DFT results

Ge2 Pd1 Y1 (C2/m, #12), Pt substitutional on Pd, 1 in 8
functional: PBEsol
remark: doubtful: the cells may differ in a second way, such as a distortion that only some of them made, so their differences needn't come from the stated change
density of states within about 0.4 eV of the Fermi level: 0.324 states/eV per atom